ωB97M-V//r²SCAN+rVV10 run on amorphous SiO2 with 4.1 OH/nm², methoxo(methyl)bis(methylcyclopentadienyl)hafnium adsorbed on a full inhibitor layer of bis(dimethylamino)dimethylsilane (bound by SiMe2(NMe2)2 + H* → SiC4H12N* + C2H7N; 2.1 per nm²), less one molecule per cell,, A = 1.45 nm² per cell (remark: not checked against measurements; one patch of a glass that a learned potential made; the reference layer relaxed to a lower form; the slab has a lower form) finished: adsorption energy of the intact molecule, negative when bound = -1.05 eV